r²SCAN gives cubic CaGd2O4 (Fd-3m, no. 227) a largest sphere-integrated spin magnetic moment of 6.86 μ_B, a mean spin-splitting energy over the uppermost 1 eV of the occupied bands of 0.042 eV, an average spin splitting in the lowest 1 eV of unoccupied states of 0.024 eV and an energy of the lowest competing magnetic order relative to the lowest altermagnetic order of 0.0 meV per magnetic atom.

r²SCAN gives rhombohedral Gd3YO6 (R-3, no. 148) a largest sphere-integrated spin magnetic moment of 6.84 μ_B.

r²SCAN predicts that tetragonal CoIr2Ga3 (P4/mmm, no. 123) has a largest sphere-integrated spin magnetic moment of 1.07 μ_B.

r²SCAN predicts that tetragonal TiMn3Ir2Al2 (P-4m2, no. 115) has a largest sphere-integrated spin magnetic moment of 3.65 μ_B.

r²SCAN gives monoclinic Ac2ReO6 (P21/c, no. 14) a largest sphere-integrated spin magnetic moment of 0.40 μ_B and an energy of the lowest competing magnetic order relative to the lowest altermagnetic order of -4.2 meV per magnetic atom.

r²SCAN predicts that hexagonal Ni2Co3S8 (P63mc, no. 186) has a largest sphere-integrated spin magnetic moment of 0.24 μ_B, a mean spin-splitting energy over the uppermost 1 eV of the occupied bands of 0.008 eV, an average spin splitting in the lowest 1 eV of unoccupied states of 0.006 eV, a highest degree of spin polarisation of an electric current of 0.0 % and an energy of the lowest competing magnetic order relative to the lowest altermagnetic order of 0.2 meV per magnetic atom.

r²SCAN gives triclinic SrAg(SO4)2 (P-1, no. 2) a largest sphere-integrated spin magnetic moment of 0.50 μ_B.

r²SCAN+rVV10 predicts that triclinic BiRuO5 (P1, no. 1) has a largest sphere-integrated spin magnetic moment of 0.43 μ_B.

r²SCAN gives HfMn2Al10 (Cmcm) a largest sphere-integrated spin magnetic moment of 2.08 μ_B and an energy of the lowest competing magnetic order relative to the lowest altermagnetic order of -27 meV per magnetic atom.

r²SCAN gives Nb2VFe (P4/mmm) a largest sphere-integrated spin magnetic moment of 1.63 μ_B.

r²SCAN predicts that monoclinic Ti2Se3 (P21/m, no. 11) has a largest sphere-integrated spin magnetic moment of 0.59 μ_B.

r²SCAN+U gives SrMgCr(PO4)2 (P-1) a largest sphere-integrated spin magnetic moment of 3.04 μ_B.